| compound | system | method | remark | isotropic ¹⁷O hyperfine coupling [MHz] | principal ¹⁷O hyperfine value (smallest in size) [MHz] | principal ¹⁷O hyperfine value (middle in size) [MHz] | principal ¹⁷O hyperfine value (largest in size) [MHz] |
|---|---|---|---|---|---|---|---|
| InGaZnO₄ with an amorphous structure | O atom (neighbours Ga at 1.90 Å (which has 5 O), Zn at 1.98 Å (5 O), In at 2.10 Å (4 O); H at 2.25 Å; 2.25 Å from the defect) at an O vacancy holding two H (charge +1; as two H on metals; the missing O was bonded to 2 In, 1 Ga and 1 Zn; nearest metals In at 2.1 Å, Zn at 2.2 Å, Ga at 2.3 Å, In at 2.7 Å and Zn at 3.1 Å) | DFT (r2SCAN) | a learned potential made the glass; the structure isn't a minimum in HSE06; this form is never the stable one in HSE06 | -42.5 | -23.4 | -24.3 | -79.7 |